La4SiAsTe2 (P2/m) was studied in r2SCAN+rVV10, where its tellurium 5p density of states at the Fermi energy per eV per tellurium atom equals 0.057.